DFT results

Task: estimate the r²SCAN result for Y2NiIr (space group Fm-3m).
Answer: atomic volume 20 Å³/atom

Q: What does r²SCAN give for MgPt3O6 (space group Cmmm)?
A: The mean Bader effective charge Q_B of Mg is 1.77 e, the mean Bader effective charge Q_B of Pt is 1.39 e and the mean Bader effective charge Q_B of O is -0.99 e.